Calculated properties

At the r2SCAN with spin-orbit coupling level, TlF [#44] shows a Rashba coefficient of the conduction edge in r2SCAN of 0.03 eV Å and a valley splitting of the valence edge in r2SCAN of 0.000 meV.